HSE06 predicts that Zn(Si)-C(Si) in diamond cubic Si (Fd-3m, cubic) (charge 0, spin 1, about C3v symmetry, nucleus: Si with 3 Si at 2.35 Å and 1 Zn at 2.55 Å, with the most spin, mean of 3 alike) has a Voronoi spin population of the atom of 0.273 electrons, a s-projected spin magnetization within the atom's PAW sphere of 0.015 electrons, an integrated p spin density inside the atomic PAW sphere of 0.106 electrons and an integrated d spin density inside the atomic PAW sphere of 0.003 electrons.